Simulation summary

With r2SCAN+rVV10, we obtain for a Pca2_1 HfO2 (111) slab in vacuum (5 cation layers) (polar along c, each face carrying 1 H2O per 45 Å² surface cell) (remark: not checked against measurements) a mean cation–O bond length for 2-coordinate O on the negatively polarized surface of 1.99 angstrom, an avg. O Bader charge (bound to 2 cations, negative polar face) of -1.26 e, a mean cation–O bond length for 3-coordinate O on the negatively polarized surface of 2.12 angstrom, an avg. O Bader charge (bound to 3 cations, negative polar face) of -1.32 e, a mean cation–O bond length for 4-coordinate O on the negatively polarized surface of 2.18 angstrom and an avg. O Bader charge (bound to 4 cations, negative polar face) of -1.33 e. With r2SCAN+rVV10, we obtain for an isolated slab with 5 metal-atom layers built from bulk antipolar Pbca ZrO2 in the (211) orientation (hkl for a 10.1 × 5.3 × 5.1 Å cell, ε_biax = -1.5%, bare) (remark: not checked against measurements) an average bond length of 2-fold coordinated surface O of 1.99 angstrom, a mean net Bader charge of surface O coordinated to 2 metal atoms of -1.26 e, an average bond length of 3-fold coordinated surface O of 2.15 angstrom, a mean net Bader charge of surface O coordinated to 3 metal atoms of -1.34 e, an average bond length of 4-fold coordinated surface O of 2.18 angstrom and a mean net Bader charge of surface O coordinated to 4 metal atoms of -1.35 e. Calculations on the 3-cation-layer free-standing (001) slab of α-PbO2-structured GeO2 (Pbcn) (indexed with a = 4.3 Å, b = 5.3 Å, c = 4.8 Å, no adsorbates) with r2SCAN+rVV10 (remark: not checked against measurements; it may have no barrier to the lower form; only metastable) yield an average bond length of 2-fold coordinated surface O of 1.81 angstrom and a mean net Bader charge of surface O coordinated to 2 metal atoms of -1.22 e. With r2SCAN+rVV10, we obtain for a free-standing Hf0.5Zr0.5O2 slab (parent phase: monoclinic P21/c, orientation: (001), cation layers: 5) (plane-by-plane Hf/Zr ordering, uncovered surfaces) (remark: not checked against measurements) a ⟨dM–O⟩ for μ_2-O at the lower-E_vac surface of 2.03 angstrom, a mean net Bader charge of O with 2 nearest-neighbor cations at the face with the lower E_vac of -1.27 e, a ⟨dM–O⟩ for μ_3-O at the lower-E_vac surface of 2.06 angstrom, a mean net Bader charge of O with 3 nearest-neighbor cations at the face with the lower E_vac of -1.28 e, a ⟨dM–O⟩ for μ_4-O at the lower-E_vac surface of 2.25 angstrom and a mean net Bader charge of O with 4 nearest-neighbor cations at the face with the lower E_vac of -1.37 e.